formula & functional & remark & thermochemical onset at 0 K [eV] \\
\hline
gas-phase ion-pair formation e⁻ + GeH2Ph → GeH2⁻ + Ph⁺ + e⁻ & ωB97M-V//ωB97X-D3(BJ) & not checked against measurements & 9.65 \\